Simulation summary

1. ordered AlP₀.₂₅As₀.₅Sb₀.₂₅ [R3m], ε_[0001] = +2%, uniaxial: r²SCAN (remark: without LO-TO splitting) highest zone-center phonon frequency 420 cm-1
2. AgPdSc [Cmcm], [010], [100] shear strain component = +4.5%: r²SCAN calculated band gap 0.00 eV
3. Li₄RaSb₂ [R-3m]: GGA-PBEsol bulk modulus 30 GPa
4. MgCdHg4Te6 [P3m1], +1.5% biaxial strain in the (0001) plane, other dimensions held: r²SCAN (remark: without LO-TO splitting) highest zone-center phonon frequency 247 cm-1
5. Sr2AlO3H [I4mm], +3% biaxial strain in the (110) plane, other dimensions held: HISS+SOC calculated smallest direct gap 6.481 eV
6. HfO₄Pb [I-4m2], same cell size and shape as HfSnO₄: DFT-LDA calculated band gap 1.87 eV
7. GaLaPt₂Ti [I-4m2]: optB86b-vdW density of states within about 0.2 eV of the Fermi level 0.911 states/eV per atom
8. ordered RuRh₂In₂.₅Ga₀.₅ [I4mm], ε_[110] = +3%, uniaxial: LDA+SOC calculated band gap 0.00 eV
9. PbSe₂ (lead diselenide) [I4/mcm], ε_[100] = -0.75%, uniaxial: PET-OMAD-S (machine-learned potential) volume 26.2 Å³/atom
10. Au₄V [I4/mmm], (001) in-plane biaxial strain of -1.5%: r2SCAN-L volume 17.0 Å³/atom
11. CoPt₅ [P4/mmm]: DFT-LDA density of states within about 0.2 eV of the Fermi level 1.451 states/eV per atom, spin polarisation near the Fermi level -7.39 %, largest spin moment on one atom 1.871 μB
12. AsBi₂Mg₄O₁₂P [Amm2]: HSE calculated band gap 4.95 eV
13. MgInAlTe4 [I-4]: HISS+SOC lowest optical phonon at the zone centre (negative if imaginary) 55.37 cm⁻¹
14. YMoPb [P4/nmm]: r²SCAN (remark: doubtful) density of states within about 0.2 eV of the Fermi level 1.027 states/eV per atom
15. Hf2NbSi [P4/mmm]: GGA-PBEsol density of states within about 0.2 eV of the Fermi level 0.729 states/eV per atom, mean Fermi velocity 3.606 10⁵ m/s, shear modulus (Hill average) 54.51 GPa, Young's modulus (Hill average) 145.1 GPa, elastic constant C11 188.8 GPa, elastic constant C12 141.0 GPa
16. NbAg4 [I4/m], -1% biaxial strain in the (001) plane: GGA-PBEsol lowest optical phonon at the zone centre (negative if imaginary) 119.0 cm⁻¹